{"formula": "low-quartz SiO2 (0001) surface covered with geminal silanols at 9.7 OH groups per nm²", "case": "etch step (*O)SiF3 + Cl2(g) → *OCl + SiClF3(g) (Cl2 breaking the last Si-O back bond; once the site has reacted with 1 HF), cell area 1.44 nm²", "xc": "transition-state theory on rev-vdW-DF2//r2SCAN+rVV10", "remark": "r2SCAN+rVV10 missed its lab check on barriers; a lower path may exist", "log10 of the elementary-step rate per free surface site in s⁻¹ from the gas at p = 1 Torr and T = 25 °C": -42.4, "log10 of the elementary-step rate per free surface site in s⁻¹ from the gas at p = 1 Torr and T = 250 °C": -23.5, "log10 of the elementary-step rate per free surface site in s⁻¹ from the gas at p = 1 Torr and T = 600 °C": -13.3, "log10(k/s⁻¹) for barrier crossing from the adsorbed state at 25 °C": -35.4, "log10(k/s⁻¹) for barrier crossing from the adsorbed state at 250 °C": -15.5}